Simulation summary

Task: estimate the PBEsol on HSE06 geometries result for manganese substituting for gallium next to an interstitial hydrogen atom in GaN (charge +1, spin 2, about Cs symmetry, nucleus: Ga with 4 N at 1.91 to 1.99 Å and 1 Mn at 2.72 Å, 2.72 Å from the atom with the most spin, mean of 2 alike) (remark: the isotropic part lacks core polarization).
Answer: A_iso(⁶⁹Ga) 12.5 MHz and Ga-69 dipolar hyperfine constant A_dip (A∥ = A_iso + 2A_dip) 1.24 MHz